First-principles data

| compound | space group | theory | remark | heat of formation [eV/atom] |
|---|---|---|---|---|
| TiTa2VC3 | R3m | LDA | doubtful: it includes the strain energy of another functional's geometry | -0.62 |